First-principles data

InGaAl6As6BiSb (Cm) | r2SCAN meta-GGA | formation energy per atom -0.4 eV atom⁻¹
orthorhombic Sc₃ZnS (#63) | DFT (PBEsol) | formation energy per atom -1.0 eV atom⁻¹